HSE06 predicts that lead(II) oxide in #215 has a calculated Eg of 1.84 eV. When PbO (phase not stated) is measured, the band gap is 2.76 eV.
PBE gives Ir9Sn5B4 in P-62m a calculated Eg of 0.00 eV.
r2SCAN+rVV10 gives HgPdCl6 in R-3 a calculated Eg of 1.08 eV.
HSE06 gives cesium perchlorate in #137 a calculated Eg of 7.64 eV.